{"compound": "olivine-type beryllium aluminium oxide", "method": "DD-r2SCANH", "excess of the least direct gap over the band gap by DD-r2SCANH [eV]": 0.00}
{"compound": "LaThNi2Cu2", "space_group": "No. 44", "method": "r²SCAN", "net magnetic moment [μB/atom]": 0.00}
{"compound": "Mg2CuSb2", "space_group": "No. 122", "system": "(100) slab", "method": "r²SCAN", "surface energy [J/m2]": 0.66}
{"compound": "Sb2Te5O16F8", "space_group": "No. 2", "method": "HSE06+D3", "formation energy [eV/atom]": -1.30}